DFT results

We ran ωB97X-D3(BJ) on the gas-phase reaction C6H5NH2 + Si(O)(OSiH3)2 → Si(OH)(OSiH3)2(NHC6H5) (second reactant: a molecular model of a silanone, which is an Si=O; surface modeled: silica) and found that its product H-N distance for the bond that was broken is 3.50 Å, its Mayer bond index for the cleaved H-N bond in the product is 0.00, its length of the newly formed H–O bond in the product is 0.96 Å, its H–O Mayer bond order in the product (new bond) is 0.93, its length of the newly formed Si–N bond in the product is 1.71 Å and its Si–N Mayer bond order in the product (new bond) is 1.16. When the pre-addition complex of MoO$_{2}$F$_{2}$ with N$_{2}$H$_{4}$ en route to MoO(NH$_{2}$NH)(OH)F$_{2}$ in the gas phase (multiplicity = 1) is calculated with ωB97X-D3(BJ), the hydrogen–nitrogen distance for the bond that the reaction cleaves is 1.02 Å, the Mayer bond order of the reaction's scissile H–N bond is 0.98, the r(Mo–N) for the bond made in the reaction is 2.25 Å, the Mayer bond order for the molybdenum–nitrogen bond established in the course of the reaction is 0.53, the r(H–O) for the bond made in the reaction is 2.54 Å and the Mayer bond order for the hydrogen–oxygen bond established in the course of the reaction is 0.00. We ran ωB97X-D3(BJ) on the reactant complex of the gas-phase reaction Hf(N(CH3)2)4 + Si(NH2)4 → Hf(NHSi(NH2)3)(N(CH3)2)3 + HN(CH3)2 (singlet; second reactant: a molecular model of an amino group; surface modeled: silicon nitride) and found that its r(H–N) for the bond made in the reaction is 2.68 Å and its Mayer bond order for the hydrogen–nitrogen bond established in the course of the reaction is 0.00. When the transition state of the gas-phase reaction Ru(tmm)(CO)2 + SiH3NHSiH3 → RuH(N(SiH3)2)(tmm)(CO)2 (triplet path; second reactant: a molecular model of an imide bridge; surface modeled: silicon nitride; tmm: trimethylenemethane) is calculated with ωB97X-D3(BJ), the distance between the H and N atoms of the bond being broken is 1.57 Å, the H–N Mayer BO (bond being broken) is 0.29, the length of the forming Ru–H bond is 1.65 Å, the Mayer bond order of the developing ruthenium–hydrogen bond is 0.58, the length of the forming Ru–N bond is 2.12 Å and the Mayer bond order of the developing ruthenium–nitrogen bond is 0.47. When the transition state of the gas-phase silylation Ti(N(CH3)2)2Cl2 + SiH4 → Ti(N(CH3)2)(SiH3)Cl2 + HN(CH3)2 (S = 0 pathway) is calculated with ωB97X-D3(BJ), the length of the forming H–N bond is 1.37 Å and the Mayer bond order of the developing hydrogen–nitrogen bond is 0.31. We ran ωB97X-D3(BJ) on the reactant complex of the gas-phase protolysis Al(N(CH3)2)3 + HCOOH → Al(N(CH3)2)2(HCOO) + HN(CH3)2 (multiplicity = 1) and found that its r(H–N) for the bond made in the reaction is 2.70 Å and its Mayer bond order for the hydrogen–nitrogen bond established in the course of the reaction is 0.00. We ran ωB97X-D3(BJ) on the product complex of the gas-phase reaction Hf(N(CH3)2)3Cp + Si(NH2)4 → Hf(NHSi(NH2)3)(N(CH3)2)2Cp + HN(CH3)2 (singlet; second reactant: a molecular model of an amino group; surface modeled: silicon nitride) and found that its r(H–N) for the bond made in the reaction is 1.02 Å and its Mayer bond order for the hydrogen–nitrogen bond established in the course of the reaction is 0.91. We ran ωB97X-D3(BJ) on the reactant complex of the gas-phase reaction Hf(N(CH3)2)4 + cyclo[NHSiH2NHSiH2] → Hf(cyclo[NSiH2NHSiH2])(N(CH3)2)3 + HN(CH3)2 (singlet; second reactant: a molecular model of a silazane ring of two Si; surface modeled: silicon nitride) and found that its r(H–N) for the bond made in the reaction is 2.72 Å and its Mayer bond order for the hydrogen–nitrogen bond established in the course of the reaction is 0.00. When the pre-addition complex of WO$_{2}$Cl$_{2}$ with N$_{2}$H$_{4}$ en route to WO(NH$_{2}$NH)(OH)Cl$_{2}$ in the gas phase (multiplicity = 1) is calculated with ωB97X-D3(BJ), the hydrogen–nitrogen distance for the bond that the reaction cleaves is 1.02 Å, the Mayer bond order of the reaction's scissile H–N bond is 0.98, the r(W–N) for the bond made in the reaction is 2.25 Å, the Mayer bond order for the tungsten–nitrogen bond established in the course of the reaction is 0.53, the r(H–O) for the bond made in the reaction is 2.49 Å and the Mayer bond order for the hydrogen–oxygen bond established in the course of the reaction is 0.00. When the transition state of the gas-phase reaction Si(CH3)3(N(CH3)2) + C6H5OH → Si(CH3)3(OC6H5) + HN(CH3)2 (singlet path; second reactant: a molecular model of a phenolic hydroxyl; surface modeled: an oxidised carbon mask, or a resist) is calculated with ωB97X-D3(BJ), the length of the forming H–N bond is 1.06 Å and the Mayer bond order of the developing hydrogen–nitrogen bond is 0.81. We ran ωB97X-D3(BJ) on the gas-phase reaction MoCl5 + cyclo[NHSiH2NHSiH2] → Mo(cyclo[NSiH2NHSiH2])Cl4 + HCl (second reactant: a molecular model of a silazane ring of two Si; surface modeled: silicon nitride) (remark: a structure keeps a stray imaginary mode) and found that its separation between the H and N atoms of the second reactant's reacting bond is 1.00 Å and its MBO of the reacting H–N bond in reactant 2 is 0.96. We ran ωB97X-D3(BJ) on the product adduct of Si(OH)(OSiH$_{3}$)$_{3}$ and C$_{6}$H$_{5}$NHCH$_{3}$ resulting from the gas-phase reaction between C$_{6}$H$_{5}$NH$_{2}$ and Si(OCH$_{3}$)(OSiH$_{3}$)$_{3}$ (singlet; second reactant: a molecular model of a methoxy group; surface modeled: silica) and found that its hydrogen–nitrogen distance for the bond that the reaction cleaves is 1.85 Å, its Mayer bond order of the reaction's scissile H–N bond is 0.08, its carbon–oxygen distance for the bond that the reaction cleaves is 3.48 Å, its Mayer bond order of the reaction's scissile C–O bond is 0.00, its r(H–O) for the bond made in the reaction is 0.98 Å and its Mayer bond order for the hydrogen–oxygen bond established in the course of the reaction is 0.89. When the product complex of the gas-phase protolysis Cu(iPr-amd) + HCl → CuCl + HiPr-amd (singlet; HiPr-amd: N,N'-diisopropylacetamidine, iPr-amd: N,N'-diisopropylacetamidinate) is calculated with ωB97X-D3(BJ), the r(H–N) for the bond made in the reaction is 1.01 Å and the Mayer bond order for the hydrogen–nitrogen bond established in the course of the reaction is 0.98. We ran ωB97X-D3(BJ) on the transition state of the gas-phase reaction Ru(chd)(CO)2 + SiH3NHSiH3 → RuH(N(SiH3)2)(chd)(CO)2 (singlet path; second reactant: a molecular model of an imide bridge; surface modeled: silicon nitride; chd: 1,3-cyclohexadiene) and found that its distance between the H and N atoms of the bond being broken is 1.59 Å, its H–N Mayer BO (bond being broken) is 0.20, its length of the forming Ru–H bond is 1.60 Å, its Mayer bond order of the developing ruthenium–hydrogen bond is 0.63, its length of the forming Ru–N bond is 2.18 Å and its Mayer bond order of the developing ruthenium–nitrogen bond is 0.46. We ran ωB97X-D3(BJ) on the gas-phase reaction Hf(CH3O)(MeCp)2(CH3) + cyclo[NHSiH2NHSiH2] → Hf(cyclo[NSiH2NHSiH2])(CH3O)(MeCp)(CH3) + MeCpH (second reactant: a molecular model of a silazane ring of two Si; surface modeled: silicon nitride; MeCpH: 1-methylcyclopentadiene) (remark: a structure keeps a stray imaginary mode) and found that its separation between the H and N atoms of the second reactant's reacting bond is 1.00 Å and its MBO of the reacting H–N bond in reactant 2 is 0.96. When the reactant complex of the gas-phase reaction Si(CH3)3(N(CH3)2) + Si(OH)2(OSiH3)2 → Si(CH3)3(OSi(OH)(OSiH3)2) + HN(CH3)2 (singlet; second reactant: a molecular model of a geminal silanol; surface modeled: silica) is calculated with ωB97X-D3(BJ), the r(H–N) for the bond made in the reaction is 1.75 Å and the Mayer bond order for the hydrogen–nitrogen bond established in the course of the reaction is 0.12. We ran ωB97X-D3(BJ) on the entrance-channel complex for NH$_{3}$(g) + Si(O)(OSiH$_{3}$)$_{2}$(g) → Si(OH)(NH$_{2}$)(OSiH$_{3}$)$_{2}$(g) (singlet; second reactant: a molecular model of a silanone, which is an Si=O; surface modeled: silica) and found that its hydrogen–nitrogen distance for the bond that the reaction cleaves is 1.02 Å, its Mayer bond order of the reaction's scissile H–N bond is 0.96, its r(H–O) for the bond made in the reaction is 2.97 Å, its Mayer bond order for the hydrogen–oxygen bond established in the course of the reaction is 0.00, its r(Si–N) for the bond made in the reaction is 1.93 Å and its Mayer bond order for the silicon–nitrogen bond established in the course of the reaction is 0.67. We ran ωB97X-D3(BJ) on the product complex of the gas-phase reaction HN(CH3)2 + Si(OCH3)(OSiH3)3 → Si(OH)(OSiH3)3 + N(CH3)3 (singlet; second reactant: a molecular model of a methoxy group; surface modeled: silica) and found that its hydrogen–nitrogen distance for the bond that the reaction cleaves is 1.70 Å, its Mayer bond order of the reaction's scissile H–N bond is 0.12, its carbon–oxygen distance for the bond that the reaction cleaves is 3.54 Å, its Mayer bond order of the reaction's scissile C–O bond is 0.00, its r(H–O) for the bond made in the reaction is 1.01 Å and its Mayer bond order for the hydrogen–oxygen bond established in the course of the reaction is 0.85. When the saddle point of the gas-phase NH$_{3}$ + SiF(OSiH$_{3}$)$_{3}$ → HF + Si(NH$_{2}$)(OSiH$_{3}$)$_{3}$ reaction (singlet path; second reactant: a molecular model of a fluoride; surface modeled: silica) is calculated with ωB97X-D3(BJ), the distance between the H and N atoms of the bond being broken is 1.08 Å, the H–N Mayer BO (bond being broken) is 0.78, the distance between the Si and F atoms of the bond being broken is 2.37 Å, the Si–F Mayer BO (bond being broken) is 0.24, the length of the forming H–F bond is 1.49 Å and the Mayer bond order of the developing hydrogen–fluorine bond is 0.19. We ran ωB97X-D3(BJ) on RuOF$_{4}$ + NH$_{3}$ → Ru(NH$_{2}$)(OH)F$_{4}$ (addition, gas phase) (remark: spin-contaminated) and found that its product H-N distance for the bond that was broken is 3.35 Å, its Mayer bond index for the cleaved H-N bond in the product is 0.00, its length of the newly formed Ru–N bond in the product is 2.03 Å, its Ru–N Mayer bond order in the product (new bond) is 0.67, its length of the newly formed H–O bond in the product is 0.97 Å and its H–O Mayer bond order in the product (new bond) is 0.93. When the gas-phase reaction Ru(dmbd)(CO)2 + cyclo[NHSiH2NHSiH2] → RuH(cyclo[NSiH2NHSiH2])(dmbd)(CO)2 (second reactant: a molecular model of a silazane ring of two Si; surface modeled: silicon nitride; dmbd: 2,3-dimethylbutadiene) is calculated with ωB97X-D3(BJ), the product H-N distance for the bond that was broken is 2.53 Å, the Mayer bond index for the cleaved H-N bond in the product is 0.00, the length of the newly formed Ru–H bond in the product is 1.58 Å, the Ru–H Mayer bond order in the product (new bond) is 0.87, the length of the newly formed Ru–N bond in the product is 2.10 Å and the Ru–N Mayer bond order in the product (new bond) is 0.52. We ran ωB97X-D3(BJ) on the transition state of the gas-phase protolysis Mo(N(CH3)2)4 + CH3OH → Mo(N(CH3)2)3(CH3O) + HN(CH3)2 (S = 0 pathway) and found that its length of the forming H–N bond is 1.24 Å and its Mayer bond order of the developing hydrogen–nitrogen bond is 0.48.